Q: What does r²SCAN+rVV10 give for a shorted capacitor of polar (Pca21) HfO2 (001) between W(110) electrodes (8 cation planes thick, bcc W strained to fit the film, abrupt single-domain model, polarization counted from cubic fluorite, with 1/2 O removed and 1/2 N added for each outermost cation at its top interface, polarized toward the top interface, at the interface that the polarization points toward) (remark: not checked against measurements; the film reconstructed here)?
A: The density of atomic contacts across the interface between film-side N and electrode-side W is 11.5 per nm², the minimum d(N–W) across the interface (film N, electrode W) is 2.09 Å, the average N(film)–W(electrode) contact distance is 2.17 Å, the density of atomic contacts across the interface between film-side O and electrode-side W is 6.4 per nm², the minimum d(O–W) across the interface (film O, electrode W) is 2.17 Å and the average O(film)–W(electrode) contact distance is 2.20 Å.